{"formula": "BaNi2Si", "sg": "Pmmn, No. 59", "xc": "DFT (r2SCAN)", "real part of the relative permittivity at 633 nm": -1.3, "imaginary relative permittivity (2nk) at 633 nm": 16}
{"formula": "TlVAsI6", "sg": "P312, No. 149", "xc": "r2SCAN+U+rVV10", "Vzz at the As nucleus [×10²¹ V/m²]": 1.19, "arsenic electric field gradient (EFG) asymmetry parameter": 0.15, "magnitude of CQ(As) [MHz]": 8.95, "highest pure quadrupole resonance frequency of arsenic [MHz]": 4.49, "Vzz at the I nucleus [×10²¹ V/m²]": 39.9, "iodine electric field gradient (EFG) asymmetry parameter": 0.90}
{"formula": "C2S2Cl4", "sg": "P21/c, No. 14", "xc": "hybrid DFT (HSE06)", "computed direct gap Eg^dir [eV]": 4.25, "computed band-gap energy (incl. SOC) [eV]": 4.25}
{"formula": "Sc2NbMn5B2", "sg": "P4/mbm", "xc": "DFT (r2SCAN)", "DOS(EF) [per eV per atom]": 0.52}
{"formula": "Y6As2Te3Se", "sg": "C2/m, No. 12", "xc": "hybrid DFT (HSE06)", "computed band-gap energy (incl. SOC) [eV]": 0.00}
{"formula": "K10Po4Se", "sg": "I4/m, No. 87", "xc": "r2SCAN+rVV10", "shortest K–Se distance [Å]": 3.39, "shortest K–Po distance [Å]": 3.56}
{"formula": "MgPdPtGa", "sg": "F-43m", "xc": "DFT (r2SCAN)", "elastic stiffness constant C11 [GPa]": 151, "elastic stiffness constant C12 [GPa]": 150, "elastic stiffness constant C44 [GPa]": 72.1}
{"formula": "CaMg2Ga2", "sg": "I4/mmm, No. 139", "xc": "DFT (r2SCAN)", "width of the photon-energy range with hyperbolic dispersion [eV]": 0.00, "mean ε2 over 800–2500 nm (interband only, no Drude term)": 19}
{"formula": "Au2InAl3", "sg": "P-4m2", "xc": "DFT (r2SCAN)", "total DOS at the Fermi energy calculated with SOC [per eV per atom]": 0.27}
{"formula": "LaZn2Al3", "sg": "P6/mmm, No. 191", "xc": "DFT (r2SCAN)", "V/N [Å³ per atom]": 19}
{"formula": "Sc2PtSi2", "sg": "P4/mbm, No. 127", "xc": "DFT (r2SCAN)", "bulk modulus K [GPa]": 141}
{"formula": "Dy7Co4InGe12", "sg": "P4/m, No. 83", "xc": "DFT (r2SCAN)", "Vzz at the Co nucleus [×10²¹ V/m²]": 3.37, "cobalt electric field gradient (EFG) asymmetry parameter": 0.41, "magnitude of CQ(Co) [MHz]": 34.2, "highest pure quadrupole resonance frequency of cobalt [MHz]": 7.21, "Vzz at the In nucleus [×10²¹ V/m²]": -10.7, "indium electric field gradient (EFG) asymmetry parameter": 0.00}